First-principles data

Crystal	System	Theory	Remark	Adsorption energy (negative if bound) [eV]
NH3 adsorbed on amorphous SiO2 with 4.1 Si-CH3 per nm²	coverage 0.69 per nm², intact	RPBE-D3//r2SCAN+rVV10	not checked against measurements; one small patch, and a learned potential made the glass	-0.37